Calculated properties

When a neutral Cd-on-Zn antisite ($\mathrm{Cd_{Zn}}$) in orthorhombic Zn$_2$CdMg$_3$O$_6$ [#21] (24-atom cell, from the pure elements) is calculated with HSE06 (remark: doubtful: it includes the strain energy of another functional's geometry), the defect formation enthalpy ΔH$_f$ is 1.31 eV.